Simulation summary

At the DFT-r2SCAN level, the (001) ZnIrHf surface in #63 shows a surface energy γ of 1.95 J/m². According to optB86b-vdW, Au2MoNb2 in #139 has a ΔEf of -0.17 eV/atom. According to DFT-r2SCAN, the (111) IrRhP surface in #225 has a WF of 4.67 eV. According to DFT-r2SCAN, Hf2CsB6 in #57 has a ΔEf of -0.55 eV/atom. According to r2SCAN+U, the (001) Al2NiBe2GeO8 surface in #26 (remark: may be polar) has a surface energy γ of 2.13 J/m². At the the study of adsorption in HSE06+D4 (starting from r2SCAN+rVV10's structures) level, the (100) BiRhSb surface in #14 shows an energy of adsorption of hydrogen from D4-corrected HSE06 of -0.27 eV. According to DFT-HSE06, In8CsAs7Te2 in #115 has a theoretical band gap Eg of 0.51 eV. At the DFT-r2SCAN level, the (001) LaGeSe surface in #129 shows a surface energy γ of 0.34 J/m².